Simulation summary

Within r2SCAN, KNaCu2S2 (Cm) (Cm order with 64% unlike pairs) is found to have a mass density of 3.538 g cm⁻³, a mean NN distance of 2.526 Å, a lattice parameter along the a axis of 7.876 Å, a b of 17.79 Å, a lattice constant c of 3.912 Å and a conventional-cell β of 119.8 °. Within r2SCAN, Au3Mo4O12 (Im-3, cubic) (-2% biaxial strain in the (001) plane) is found to have a mass density of 8.794 g cm⁻³, a mean NN distance of 1.996 Å, a minimum first-shell distance around Au of 2.230 Å, a maximum first-shell bond length around gold of 2.269 Å and a strain perpendicular to the (001) plane of 1.274 %. Within r²SCAN+D3(BJ), GeSnS2Te2 (P-3m1) is found to have a mass density of 5.466 g cm⁻³, a mean NN distance of 2.683 Å, a lattice parameter along the a axis of 3.750 Å, a lattice constant c of 12.74 Å and an avg. NN distance at the Ge site (6 neighbors) of 2.766 Å. Within HSE06+D3, CTe14 (R-3m, rhombohedral) is found to have a mass density of 4.811 g cm⁻³, a mean NN distance of 2.564 Å, a lattice parameter along the a axis of 12.67 Å, a lattice constant c of 13.40 Å and an average Te-site bond length (first coordination sphere) of 2.667 Å.